First-principles data

When the gas-phase ion-pair formation e⁻ + InCl(OH)2 → InCl(OH)⁺ + OH⁻ + e⁻ is calculated with r2SCAN-D4//ωB97X-D3(BJ) (remark: not checked against measurements), the reaction threshold energy from thermochemistry at 0 K is 9.76 eV.
We ran B2GP-PLYP-D3(BJ)//ωB97X-D3(BJ) on the gas-phase dissociative ionization e⁻ + GeF4(SMe2) → GeF3(SMe2) + F⁺ + 2 e⁻ (remark: not checked against measurements) and found that its reaction threshold energy from thermochemistry at 0 K is 22.43 eV.
When interstitial Ru in amorphous SiBCN containing 8% H (q = +2, midgap Fermi level, mean over the most stable site in each supercell) is calculated with r2SCAN+rVV10 on r2SCAN geometries (remark: not checked against measurements; the glass is a bond-switching model; the guest binds to a flaw of the glass in some cells; the glass settled further in some cells), the formation energy in the Ru-rich limit (bulk Ru reference) is 2.37 eV and the solution energy (atomic Ru reference) is -4.30 eV.
When a 4-layer stack of WS2 in AbA BcB CbC BaB stacking (sites lettered from the bottom, anions in capitals) is calculated with HSE06-D3(BJ) on r2SCAN+rVV10 geometries (remark: not checked against measurements), the potential step (top vacuum minus bottom vacuum) is -96.9 mV and the out-of-plane polarization P_2D (positive upward) is -0.858 pC/m.
When a Si atom (bonded to 4 O at 1.61 to 1.64 Å; 2.0 Å into the amorphous SiO2 from the interface) in a stack of (001)Si/SiO₂ structure is calculated with r2SCAN ΔSCF on HSE06 geometries (remark: atoms' shifts narrowly missed their lab check; one small model of the interface; the frozen core made Si's shifts 12% too large in test molecules; includes this model's interface dipole), the Si 2p binding energy shift relative to the average inside the Si layer is 4.35 eV.
When the aqueous cleavage of the Si-O bond of Si(OSiH3)2(CH3)-OSiH3 (a cluster model of a low-k organosilicate) by H2O2 (keeping its O-O bond) (extra explicit waters: 3, etchant: 1 M, mechanism: associative) is calculated with LC-ωPBE-D3(BJ)/SMD//B3LYP-D4 (remark: this method missed its lab check), the overall free-energy barrier ΔG‡ (25 °C, largest climb from the reactants or any earlier minimum) is 112.7 kJ mol⁻¹ and the log10 of the Eyring rate constant per bond (s⁻¹) at 25 °C and 1 M etchant is -6.9.
When an O atom (bonded to 2 In and 2 Zn; 2.23 Å from the defect) at an O vacancy (charge +2; the missing O was bonded to 2 In and 2 Zn; nearest metals In at 2.0 Å, Zn at 2.5 Å, In at 2.6 Å, Zn at 3.1 Å and Zn at 3.3 Å) in underdense amorphous InGaZnO₄ of density 5.53 g/cm³ is calculated with HSE06 on r2SCAN geometries (remark: such values missed their lab check; a learned potential made the glass; includes a lasting rearrangement of the glass), the ¹⁷O quadrupolar coupling constant C_Q is -2.56 MHz.
When the reaction BH3(g) + H* → BH2* + H2(g) (exchange with a surface group; the two bonds swap partners) at a surface Si atom on Si(110):H (A = 1.25 nm² per surface cell) is calculated with RPBE//r2SCAN+rVV10 (remark: not checked against measurements), the adsorption energy before reaction, E(adsorbed) − E(separated) is -0.43 eV, the reaction energy from separated reactants to separated products is 0.21 eV, the energy change from separated reactants to products still adsorbed on the surface is 0.23 eV and the desorption energy of the gaseous product is -0.02 eV.